Relaxed structures from a DFT study of a Si vacancy near the interface of Al2O3 on 4H-SiC(0001)

They can include metastable forms and reference structures, such as a clean host or a free molecule. Learned potentials proposed many of the starting structures, and made any amorphous part.

A periodic cell (Al50C75H4O81Si74, charge +2), relaxed in r2SCAN:
284
Lattice="11.0974 0 0 -0.4268 11.0892 0 0.2194 0.2714 24.2736" pbc="T T T"
C 8.167 0.784 0.122
C 10.315 3.066 0.223
C 7.303 3.733 0.209
C 4.269 4.42 0.156
C 6.48 6.644 0.201
C 0.427 8.195 0.203
C 5.576 9.615 0.175
C 0.046 0.078 0.296
C 5.164 1.503 0.316
C 3.419 7.5 0.257
C 8.667 8.901 0.263
C 2.578 10.463 0.279
C 2.204 2.321 0.377
C 1.28 5.221 0.372
C 9.449 5.966 0.43
Si 4.73 6.174 0.699
Si 6.477 0.253 0.794
Si 8.595 2.507 0.783
Si 5.597 3.259 0.82
Si 1.692 7.003 0.844
Si 6.881 8.387 0.77
Si 0.446 1.828 0.88
Si 7.717 5.436 0.882
Si 3.914 9.192 0.882
Si 0.862 9.883 0.873
Si 8.987 10.671 0.852
Si 3.481 1.056 0.977
Si 2.629 4.043 0.986
Si 10.691 4.724 1.046
Si 9.907 7.686 0.979
C 4.726 6.213 2.631
C 6.457 0.289 2.727
C 8.586 2.514 2.727
C 6.894 8.423 2.715
C 3.465 1.039 2.828
C 0.482 1.796 2.784
C 5.587 3.264 2.751
C 7.714 5.464 2.791
C 1.748 6.954 2.774
C 9.879 7.693 2.843
C 3.885 9.182 2.776
C 0.905 9.913 2.773
C 9.009 10.656 2.761
C 2.612 4.017 2.852
C 10.703 4.731 2.886
Si 5.988 5.003 3.318
Si 3.063 5.756 3.346
Si 5.174 7.91 3.288
Si 1.744 0.546 3.412
Si 9.855 1.295 3.392
Si 6.88 2.024 3.36
Si 3.901 2.768 3.424
Si 8.978 4.225 3.428
Si 8.16 7.196 3.395
Si 2.175 8.683 3.398
Si 10.29 9.432 3.411
Si 7.3 10.152 3.372
Si 4.339 10.89 3.406
Si 0.899 3.506 3.457
Si 0.059 6.463 3.454
C 1.748 0.546 5.306
C 9.851 1.303 5.3
C 6.847 2.065 5.279
C 3.889 2.74 5.312
C 0.929 3.537 5.34
C 8.953 4.261 5.322
C 5.834 5.162 5.306
C 3.288 5.797 5.325
C 0.109 6.457 5.337
C 8.178 7.207 5.293
C 5.115 7.691 5.287
C 2.175 8.683 5.297
C 10.291 9.432 5.304
C 7.264 10.127 5.282
C 4.326 10.839 5.302
C 4.747 6.215 5.457
Si 6.437 0.303 5.914
Si 3.461 1.004 5.923
Si 0.479 1.787 5.937
Si 8.557 2.528 5.931
Si 5.553 3.312 5.912
Si 2.674 4.017 5.93
Si 10.705 4.747 5.946
Si 7.67 5.528 5.915
Si 1.833 6.968 5.935
Si 9.893 7.703 5.924
Si 6.858 8.371 5.906
Si 3.883 9.093 5.913
Si 0.896 9.914 5.929
Si 8.992 10.648 5.917
C 6.437 0.306 7.798
C 3.467 1.029 7.806
C 0.48 1.781 7.819
C 8.558 2.523 7.82
C 5.594 3.323 7.804
C 2.635 4.031 7.819
C 10.7 4.735 7.826
C 7.68 5.492 7.803
C 1.802 6.924 7.824
C 9.87 7.697 7.801
C 6.834 8.408 7.801
C 3.909 9.119 7.813
C 0.91 9.895 7.812
C 8.993 10.652 7.802
Si 8.135 0.79 8.448
Si 5.164 1.548 8.434
Si 10.274 2.998 8.447
Si 8.58 8.925 8.444
Si 10.72 11.128 8.441
Si 2.195 2.268 8.452
Si 7.304 3.776 8.474
Si 4.312 4.488 8.519
Si 1.316 5.217 8.471
Si 9.429 5.991 8.454
Si 6.491 6.721 8.535
Si 3.45 7.45 8.534
Si 0.482 8.174 8.459
Si 5.593 9.67 8.468
Si 2.605 10.394 8.46
C 8.116 0.783 10.337
C 5.171 1.56 10.298
C 10.265 2.983 10.323
C 9.44 5.999 10.316
C 0.479 8.154 10.342
C 8.566 8.936 10.316
C 10.727 11.111 10.32
C 2.197 2.28 10.352
C 7.31 3.798 10.383
C 4.319 4.499 10.378
C 1.317 5.202 10.369
C 6.447 6.706 10.377
C 3.455 7.438 10.395
C 5.583 9.661 10.364
C 2.61 10.415 10.354
Si 0.471 1.758 10.91
Si 8.55 2.501 10.915
Si 8.995 10.659 10.922
Si 6.404 0.304 10.988
Si 3.484 1.061 10.964
Si 5.618 3.26 10.966
Si 2.6 3.998 10.979
Si 10.674 4.722 10.952
Si 4.755 6.222 11.015
Si 1.73 6.911 10.995
Si 9.848 7.72 10.972
Si 6.87 8.446 11.018
Si 3.883 9.18 10.986
Si 0.905 9.874 10.962
Si 7.783 5.531 11.061
H 0.518 1.719 12.382
O 10.559 4.678 12.53
H 4.738 6.198 12.501
O 9.071 10.739 12.55
O 6.182 0.355 12.611
O 3.617 1.139 12.63
O 8.422 2.448 12.566
O 5.58 3.184 12.624
O 2.747 4.009 12.646
O 1.823 6.867 12.646
O 9.742 7.899 12.617
O 6.904 8.3 12.607
O 3.778 9.266 12.625
O 0.892 9.662 12.596
O 7.98 5.721 12.676
Al 4.262 10.841 13.509
Al 3.939 2.856 13.616
Al 8.111 7.445 13.579
Al 9.357 4.108 13.688
Al 1.991 8.485 13.712
Al 10.186 9.435 13.715
Al 9.576 1.045 13.77
Al 6.897 2.36 13.769
Al 2.551 5.427 13.964
O 10.336 2.626 14.127
O 10.528 11.137 14.386
O 7.966 1.028 14.607
O 5.115 1.896 14.635
O 7.734 3.774 14.595
O 8.7 8.927 14.62
O 2.714 10.167 14.6
O 3.923 4.382 14.743
O 2.879 7.094 14.736
O 2.083 1.764 14.821
O 0.461 8.726 14.783
Al 1.135 11.131 14.881
O 1.252 4.584 14.966
Al 0.711 2.841 15.055
O 9.757 5.244 15.055
O 5.177 10.427 15.131
O 7.617 6.833 15.242
Al 7.925 5.146 15.74
Al 6.694 11.173 15.781
Al 0.124 5.519 15.996
Al 3.841 9.616 16.073
Al 8.15 8.394 16.23
Al 4.754 1.394 16.277
Al 4.448 4.415 16.429
Al 2.849 7.175 16.501
O 10.975 2.401 16.621
Al 0.382 8.624 16.614
O 0.611 10.727 16.605
O 0.987 6.898 16.656
O 6.244 4.396 16.752
O 4.536 8.006 16.827
O 2.317 8.9 16.843
O 6.418 1.39 16.89
O 7.377 10.018 16.907
O 3.489 11.127 17.022
O 4.067 2.794 17.146
O 9.71 8.47 17.146
O 8.887 5.068 17.319
O 3.261 5.546 17.271
Al 0.246 0.974 17.587
O 0.342 4.712 17.642
Al 6.866 2.957 17.69
Al 10.043 3.575 17.747
O 7.3 7.45 17.719
Al 1.931 10.466 17.852
O 8.543 2.623 18.086
Al 5.635 7.781 18.205
O 1.866 1.126 18.383
Al 1.876 5.189 18.41
Al 8.652 6.483 18.362
O 9.673 11.214 18.548
Al 3.294 2.144 18.595
O 0.583 9.087 18.605
Al 7.121 10.315 18.687
O 5.546 9.484 18.888
Al 9.899 9.092 18.966
O 10.657 2.592 19.209
O 2.388 3.582 19.211
Al 9.158 1.456 19.397
O 6.174 3.46 19.352
O 9.831 7.252 19.42
O 2.693 10.016 19.352
O 4.613 1.195 19.47
O 5.365 6.456 19.509
O 7.373 0.816 19.558
O 8.191 9.308 19.614
O 1.69 6.452 19.68
Al 4.309 10.476 19.664
O 8.144 5.511 19.769
Al 1.782 8.429 19.819
Al 6.483 5.115 19.934
Al 1.024 2.839 20.105
Al 5.938 2.04 20.441
O 3.388 8.14 20.589
Al 9.441 6.292 20.917
O 1.523 1.368 21.042
Al 4.423 6.891 21.038
O 10.21 9.7 20.967
O 9.625 1.168 21.201
O 0.675 4.181 21.18
Al 1.502 5.818 21.419
Al 8.517 9.188 21.403
O 4.513 10.341 21.433
Al 11.162 0.267 21.487
O 1.369 9.093 21.51
O 4.426 2.555 21.6
O 3.418 5.477 21.599
O 11.024 6.843 21.741
O 8.289 7.401 21.708
O 7.207 2.338 21.795
O 6.446 5.144 21.777
O 5.721 7.88 21.852
O 9.25 4.691 22.022
Al 3.027 9.339 22.017
O 7.272 10.361 21.971
Al 2.992 1.438 22.116
Al 8.264 0.944 22.372
Al 7.658 3.956 22.507
Al 6.887 6.785 22.543
Al -0.011 8.532 22.506
Al 5.752 9.601 22.472
Al 3.935 4.06 22.592
Al 10.843 4.192 22.724
O 2.757 10.959 23.036
O 0.384 0.358 23.147
O 3.503 8.055 23.114
O 9.361 9.147 23.127
O 2.604 2.809 23.179
O 1.226 5.244 23.221
H 5.356 1.769 23.494
H 9.72 6.283 23.615

A periodic cell (Al50C75H4O81Si74, charge +2), relaxed in r2SCAN:
284
Lattice="11.0974 0 0 -0.4268 11.0892 0 0.2194 0.2714 24.2736" pbc="T T T"
C 8.176 0.771 0.118
C 10.331 3.06 0.218
C 7.319 3.721 0.204
C 4.284 4.417 0.185
C 6.484 6.631 0.228
C 0.436 8.187 0.218
C 5.58 9.601 0.191
C 0.054 0.07 0.3
C 5.174 1.492 0.319
C 3.429 7.495 0.311
C 8.666 8.889 0.282
C 2.588 10.457 0.303
C 2.219 2.322 0.394
C 1.294 5.219 0.38
C 9.46 5.958 0.434
Si 6.487 0.238 0.794
Si 8.614 2.492 0.772
Si 5.615 3.246 0.814
Si 4.748 6.159 0.752
Si 6.876 8.376 0.803
Si 0.46 1.822 0.882
Si 7.731 5.421 0.878
Si 1.701 6.997 0.875
Si 3.925 9.187 0.921
Si 0.87 9.878 0.886
Si 8.995 10.661 0.855
Si 3.491 1.054 0.989
Si 2.641 4.049 1.013
Si 10.709 4.717 1.043
Si 9.912 7.68 0.988
C 6.469 0.269 2.723
C 8.609 2.496 2.714
C 4.763 6.182 2.744
C 3.478 1.044 2.838
C 0.497 1.795 2.784
C 5.614 3.23 2.754
C 7.748 5.441 2.8
C 1.765 6.951 2.804
C 6.879 8.402 2.755
C 3.894 9.172 2.812
C 0.909 9.913 2.785
C 9.014 10.644 2.761
C 2.634 4.036 2.884
C 10.727 4.724 2.88
C 9.878 7.684 2.852
Si 6.914 1.987 3.347
Si 6.048 4.941 3.307
Si 1.755 0.548 3.417
Si 9.876 1.28 3.388
Si 3.915 2.776 3.431
Si 9.019 4.197 3.416
Si 8.156 7.184 3.404
Si 5.156 7.89 3.404
Si 2.175 8.687 3.417
Si 10.292 9.425 3.416
Si 7.307 10.133 3.379
Si 4.348 10.89 3.412
Si 0.921 3.504 3.462
Si 3.086 5.775 3.456
Si 0.065 6.459 3.457
C 1.765 0.564 5.308
C 9.88 1.281 5.293
C 6.91 2.004 5.256
C 3.942 2.813 5.312
C 0.951 3.535 5.339
C 9.023 4.208 5.302
C 0.067 6.457 5.335
C 8.113 7.16 5.294
C 2.164 8.7 5.314
C 10.28 9.421 5.305
C 7.274 10.111 5.281
C 4.33 10.888 5.302
C 3.241 5.851 5.414
C 5.065 7.741 5.391
Si 6.457 0.283 5.921
Si 3.473 1.051 5.933
Si 0.492 1.79 5.944
Si 8.601 2.491 5.932
Si 5.669 3.235 5.899
Si 7.773 5.43 5.92
Si 9.857 7.697 5.934
Si 0.885 9.932 5.941
Si 8.996 10.642 5.925
Si 2.666 4.047 5.972
Si 10.735 4.736 5.954
Si 1.741 7.008 5.976
Si 6.833 8.388 5.952
Si 3.843 9.192 5.956
C 4.422 6.538 6.088
C 4.693 6.281 7.566
C 6.438 0.318 7.794
C 3.457 1.068 7.803
C 0.474 1.79 7.821
C 8.566 2.527 7.812
C 5.614 3.318 7.766
C 2.596 4.018 7.826
C 10.7 4.745 7.824
C 7.692 5.487 7.773
C 1.733 6.969 7.834
C 9.843 7.715 7.798
C 6.859 8.462 7.807
C 3.869 9.205 7.823
C 0.893 9.921 7.818
C 8.995 10.669 7.803
Si 8.135 0.801 8.449
Si 5.166 1.561 8.416
Si 10.275 3.009 8.449
Si 4.3 4.535 8.377
Si 9.425 6.001 8.44
Si 6.421 6.744 8.387
Si 8.566 8.95 8.447
Si 10.709 11.149 8.447
Si 2.18 2.29 8.457
Si 7.309 3.784 8.461
Si 1.306 5.238 8.473
Si 3.413 7.504 8.451
Si 0.445 8.201 8.466
Si 5.583 9.692 8.465
Si 2.588 10.443 8.467
C 8.11 0.801 10.334
C 5.166 1.582 10.28
C 10.26 3 10.321
C 4.32 4.529 10.277
C 9.429 6.015 10.301
C 6.426 6.724 10.271
C 3.444 7.459 10.329
C 0.461 8.18 10.346
C 8.557 8.955 10.313
C 10.715 11.135 10.325
C 2.19 2.301 10.354
C 7.31 3.814 10.357
C 1.306 5.223 10.364
C 5.571 9.684 10.35
C 2.594 10.445 10.357
Si 0.467 1.78 10.916
Si 8.543 2.521 10.908
Si 5.607 3.296 10.911
Si 2.617 4.029 10.936
Si 10.662 4.742 10.947
Si 4.75 6.241 10.927
Si 8.984 10.672 10.921
Si 6.396 0.322 10.976
Si 3.479 1.087 10.962
Si 7.75 5.567 11.012
Si 1.731 6.936 10.968
Si 9.834 7.736 10.968
Si 6.851 8.442 10.975
Si 3.87 9.191 10.955
Si 0.892 9.898 10.966
H 0.511 1.737 12.387
H 4.736 6.21 12.413
O 10.535 4.693 12.526
O 9.06 10.747 12.549
O 6.172 0.373 12.601
O 3.627 1.167 12.63
O 8.422 2.466 12.56
O 5.588 3.219 12.576
O 2.787 4.044 12.608
O 7.924 5.762 12.628
O 1.83 6.892 12.62
O 9.723 7.904 12.614
O 6.873 8.303 12.569
O 3.766 9.269 12.597
O 0.881 9.685 12.601
Al 4.249 10.834 13.48
Al 4.004 2.912 13.566
Al 8.07 7.446 13.55
Al 9.365 4.084 13.689
Al 1.985 8.486 13.695
Al 10.158 9.429 13.71
Al 9.569 1.037 13.775
Al 6.895 2.371 13.753
Al 2.554 5.429 13.943
O 10.34 2.613 14.13
O 10.495 11.118 14.407
O 7.959 1.036 14.603
O 5.145 1.958 14.624
O 7.733 3.784 14.578
O 8.666 8.929 14.608
O 2.709 10.146 14.588
O 3.931 4.399 14.726
O 2.869 7.091 14.724
O 0.451 8.732 14.774
O 2.053 1.71 14.86
O 1.259 4.565 14.95
Al 1.109 11.087 14.877
Al 0.714 2.816 15.065
O 9.76 5.226 15.056
O 5.153 10.468 15.124
O 7.614 6.827 15.23
Al 7.931 5.144 15.731
Al 6.69 11.179 15.779
Al 0.133 5.502 15.982
Al 3.827 9.62 16.062
Al 4.747 1.387 16.241
Al 8.143 8.386 16.22
Al 4.447 4.405 16.416
Al 2.845 7.169 16.488
O 10.964 2.387 16.631
O 0.981 6.89 16.64
Al 0.376 8.616 16.604
O 0.596 10.691 16.612
O 6.241 4.389 16.749
O 4.536 8.01 16.814
O 2.311 8.889 16.837
O 6.404 1.384 16.888
O 7.364 10.013 16.903
O 3.473 11.13 17.015
O 4.059 2.783 17.129
O 9.705 8.464 17.142
O 8.882 5.059 17.319
O 3.26 5.54 17.261
Al 0.24 0.947 17.573
O 0.346 4.701 17.632
Al 6.859 2.95 17.684
O 7.298 7.442 17.713
Al 10.04 3.567 17.751
Al 1.928 10.445 17.854
O 8.536 2.613 18.086
Al 5.634 7.777 18.192
O 1.853 1.101 18.389
Al 1.881 5.173 18.403
Al 8.648 6.471 18.36
Al 3.29 2.12 18.573
O 0.582 9.075 18.621
O 9.667 11.21 18.551
Al 7.121 10.307 18.687
O 5.548 9.47 18.898
Al 9.897 9.075 18.964
O 10.642 2.606 19.232
O 2.39 3.561 19.199
O 2.712 9.975 19.339
Al 9.158 1.454 19.4
O 6.171 3.451 19.352
O 9.828 7.24 19.419
O 4.604 1.182 19.478
O 5.366 6.451 19.505
O 7.37 0.806 19.565
O 8.192 9.299 19.617
O 1.699 6.436 19.677
Al 4.313 10.466 19.673
O 8.143 5.503 19.772
Al 1.782 8.421 19.835
Al 6.482 5.106 19.933
Al 1.028 2.827 20.104
Al 5.939 2.031 20.439
O 3.365 8.111 20.643
Al 9.446 6.284 20.917
Al 4.435 6.875 21.035
O 10.207 9.681 20.984
O 1.529 1.361 21.054
O 9.63 1.148 21.204
O 0.701 4.171 21.188
Al 1.52 5.811 21.417
Al 8.513 9.174 21.409
O 4.509 10.318 21.444
Al 11.17 0.251 21.491
O 1.371 9.113 21.529
O 4.437 2.546 21.614
O 3.435 5.463 21.608
O 11.036 6.841 21.739
O 8.29 7.385 21.719
O 7.216 2.328 21.794
O 6.451 5.133 21.783
O 5.724 7.862 21.861
O 9.265 4.683 22.021
O 7.267 10.346 21.979
Al 3 1.432 22.129
Al 3.03 9.32 22.054
Al 8.267 0.928 22.368
Al 7.673 3.945 22.498
Al -0.011 8.53 22.514
Al 5.75 9.584 22.485
Al 3.949 4.053 22.606
Al 6.888 6.771 22.558
Al 10.862 4.188 22.722
O 9.352 9.128 23.143
O 2.774 10.955 23.061
O 0.392 0.338 23.153
O 2.624 2.809 23.197
O 1.242 5.248 23.228
O 3.533 8.051 23.166
H 5.362 1.758 23.498
H 9.727 6.278 23.619

A periodic cell (Al50C75H4O81Si74), relaxed in r2SCAN:
284
Lattice="11.0974 0 0 -0.4268 11.0892 0 0.2194 0.2714 24.2736" pbc="T T T"
C 8.178 0.788 0.119
C 10.327 3.071 0.222
C 7.314 3.737 0.206
C 4.28 4.429 0.169
C 6.484 6.646 0.213
C 0.444 8.196 0.206
C 8.684 8.904 0.248
C 5.586 9.619 0.169
C 0.06 0.082 0.29
C 5.173 1.507 0.307
C 3.431 7.503 0.268
C 2.588 10.468 0.277
C 2.213 2.328 0.379
C 1.295 5.226 0.377
C 9.467 5.971 0.417
Si 6.484 0.256 0.798
Si 8.605 2.513 0.789
Si 5.606 3.261 0.833
Si 4.739 6.18 0.755
Si 6.899 8.392 0.773
Si 9.002 10.674 0.85
Si 0.459 1.832 0.886
Si 7.735 5.443 0.888
Si 1.709 7.005 0.868
Si 3.923 9.198 0.89
Si 0.875 9.888 0.881
Si 3.492 1.062 0.98
Si 2.641 4.048 1.005
Si 9.919 7.69 0.984
Si 10.708 4.732 1.053
C 6.469 0.29 2.72
C 8.599 2.517 2.724
C 5.6 3.263 2.738
C 4.743 6.222 2.705
C 6.925 8.434 2.685
C 9.027 10.663 2.75
C 3.475 1.05 2.826
C 0.494 1.799 2.78
C 7.745 5.472 2.769
C 1.762 6.958 2.778
C 9.893 7.7 2.837
C 3.888 9.197 2.759
C 0.918 9.917 2.775
C 2.626 4.02 2.852
C 10.724 4.734 2.884
Si 5.207 7.949 3.343
Si 1.758 0.55 3.417
Si 9.869 1.298 3.392
Si 6.889 2.026 3.361
Si 3.915 2.782 3.435
Si 8.998 4.232 3.429
Si 6.031 4.999 3.378
Si 3.068 5.756 3.442
Si 8.169 7.2 3.392
Si 2.192 8.681 3.41
Si 10.303 9.435 3.414
Si 7.319 10.155 3.368
Si 4.346 10.895 3.409
Si 0.917 3.507 3.466
Si 0.071 6.471 3.463
C 6.145 4.897 5.219
C 5.243 8.097 5.18
C 1.756 0.545 5.308
C 9.866 1.299 5.294
C 6.875 2.027 5.274
C 3.896 2.76 5.321
C 0.907 3.494 5.342
C 9.017 4.241 5.317
C 2.898 5.685 5.306
C 0.053 6.468 5.341
C 8.174 7.212 5.287
C 2.185 8.676 5.306
C 10.3 9.437 5.304
C 7.32 10.171 5.272
C 4.322 10.889 5.298
Si 6.452 0.29 5.913
Si 3.462 1.032 5.931
Si 0.474 1.77 5.942
Si 8.573 2.521 5.927
Si 5.588 3.283 5.934
Si 7.729 5.501 5.925
Si 9.868 7.713 5.931
Si 6.881 8.426 5.911
Si 3.896 9.131 5.926
Si 0.909 9.909 5.935
Si 9.016 10.663 5.92
Si 2.624 3.995 5.968
Si 10.725 4.737 5.952
Si 1.769 6.966 5.975
C 6.437 0.286 7.799
C 3.455 1.032 7.815
C 0.468 1.765 7.826
C 8.561 2.515 7.817
C 5.598 3.26 7.816
C 2.595 3.979 7.845
C 10.708 4.73 7.834
C 7.727 5.483 7.805
C 1.734 6.947 7.85
C 9.853 7.704 7.809
C 6.861 8.43 7.799
C 3.88 9.16 7.819
C 0.9 9.897 7.821
C 8.998 10.653 7.806
C 4.702 6.197 8.013
Si 8.131 0.783 8.441
Si 5.168 1.528 8.43
Si 10.273 2.995 8.443
Si 9.43 5.983 8.449
Si 6.448 6.703 8.426
Si 8.565 8.927 8.441
Si 10.712 11.124 8.442
Si 2.176 2.257 8.461
Si 7.3 3.773 8.457
Si 4.3 4.461 8.453
Si 1.317 5.215 8.474
Si 3.43 7.449 8.463
Si 0.455 8.175 8.465
Si 5.585 9.651 8.457
Si 2.602 10.402 8.456
C 8.107 0.776 10.338
C 5.165 1.542 10.303
C 10.259 2.98 10.325
C 9.443 5.996 10.32
C 6.447 6.696 10.341
C 8.557 8.932 10.32
C 10.714 11.108 10.326
C 2.182 2.266 10.371
C 7.308 3.79 10.375
C 4.309 4.467 10.362
C 1.315 5.197 10.377
C 3.432 7.441 10.377
C 0.464 8.159 10.358
C 5.571 9.648 10.366
C 2.598 10.415 10.363
Si 0.459 1.752 10.914
Si 8.542 2.497 10.904
Si 5.61 3.254 10.936
Si 4.743 6.208 10.948
Si 8.983 10.65 10.915
Si 6.394 0.287 10.983
Si 3.477 1.056 10.967
Si 2.604 3.989 10.966
Si 10.676 4.722 10.95
Si 7.773 5.532 11.037
Si 1.73 6.913 10.983
Si 9.84 7.718 10.969
Si 6.858 8.419 10.995
Si 3.865 9.161 10.97
Si 0.894 9.877 10.962
H 0.482 1.705 12.389
H 4.722 6.184 12.442
O 10.571 4.67 12.534
O 6.174 0.338 12.615
O 3.624 1.146 12.645
O 8.423 2.439 12.566
O 5.599 3.185 12.608
O 2.755 4.007 12.647
O 1.814 6.866 12.647
O 9.732 7.895 12.623
O 6.894 8.276 12.594
O 3.748 9.252 12.623
O 0.878 9.683 12.608
O 9.061 10.733 12.55
O 7.988 5.7 12.669
Al 4.245 10.826 13.485
Al 3.995 2.895 13.576
Al 8.102 7.43 13.562
Al 9.345 4.117 13.668
Al 1.998 8.488 13.687
Al 10.16 9.438 13.699
Al 9.56 1.054 13.753
Al 6.898 2.364 13.76
Al 2.546 5.431 13.936
O 10.317 2.631 14.139
O 10.483 11.131 14.408
O 7.956 1.031 14.609
O 5.131 1.943 14.643
O 7.73 3.774 14.597
O 8.684 8.919 14.619
O 2.708 10.153 14.605
O 3.929 4.399 14.735
O 2.875 7.094 14.733
O 0.459 8.752 14.78
O 2.037 1.71 14.868
Al 1.098 11.082 14.869
O 1.256 4.57 14.965
Al 0.699 2.823 15.054
O 9.754 5.244 15.053
O 5.155 10.452 15.135
O 7.61 6.827 15.241
Al 7.93 5.144 15.735
Al 6.683 11.18 15.781
Al 0.127 5.509 15.983
Al 3.824 9.62 16.068
Al 8.14 8.389 16.224
Al 4.739 1.39 16.259
Al 4.44 4.409 16.42
Al 2.84 7.172 16.492
O 10.957 2.404 16.633
O 0.976 6.898 16.64
Al 0.371 8.625 16.607
O 0.589 10.693 16.611
O 6.232 4.393 16.758
O 4.531 8.008 16.826
O 6.399 1.386 16.897
O 2.311 8.893 16.851
O 7.365 10.018 16.903
O 3.473 11.129 17.025
O 4.052 2.79 17.141
O 9.7 8.464 17.152
O 8.881 5.072 17.32
O 3.253 5.545 17.269
Al 0.232 0.956 17.56
O 0.338 4.716 17.639
Al 6.848 2.954 17.692
O 7.289 7.449 17.718
Al 10.033 3.58 17.752
Al 1.92 10.457 17.853
O 8.528 2.63 18.084
Al 5.626 7.782 18.208
O 1.845 1.116 18.372
Al 1.872 5.185 18.411
Al 8.645 6.487 18.362
O 9.655 11.231 18.537
Al 3.277 2.131 18.584
O 0.58 9.078 18.612
Al 7.12 10.316 18.686
O 5.54 9.487 18.886
Al 9.9 9.086 18.98
O 10.63 2.624 19.232
O 2.376 3.573 19.203
Al 9.149 1.467 19.399
O 6.162 3.463 19.356
O 9.828 7.246 19.422
O 2.689 10.016 19.354
O 4.601 1.196 19.472
O 5.359 6.462 19.515
O 7.368 0.816 19.554
O 8.184 9.301 19.61
O 1.693 6.449 19.681
Al 4.306 10.477 19.669
O 8.136 5.516 19.767
Al 1.782 8.428 19.827
Al 6.475 5.12 19.942
Al 1.011 2.846 20.11
Al 5.922 2.05 20.453
O 3.388 8.141 20.593
Al 9.439 6.289 20.924
O 10.211 9.713 20.93
O 1.522 1.374 21.033
Al 4.427 6.899 21.061
O 9.622 1.168 21.199
O 0.682 4.187 21.187
Al 1.512 5.818 21.427
Al 8.528 9.19 21.405
O 4.521 10.335 21.432
Al 11.161 0.268 21.485
O 1.371 9.091 21.517
O 4.425 2.561 21.6
O 3.425 5.475 21.597
O 11.03 6.846 21.736
O 8.292 7.401 21.715
O 7.209 2.342 21.788
O 6.449 5.148 21.78
O 5.736 7.886 21.846
O 9.256 4.692 22.014
Al 3.031 9.338 22.034
O 7.281 10.364 21.966
Al 2.984 1.447 22.123
Al 8.267 0.948 22.38
Al 7.663 3.959 22.515
Al 0.009 8.518 22.533
Al 5.763 9.605 22.479
Al 3.941 4.068 22.613
Al 6.888 6.788 22.562
Al 10.851 4.205 22.736
O 2.758 10.964 23.026
O 0.402 0.37 23.138
O 3.521 8.036 23.111
O 9.39 9.157 23.108
O 2.606 2.822 23.176
O 1.238 5.258 23.22
H 5.364 1.765 23.487
H 9.749 6.291 23.604
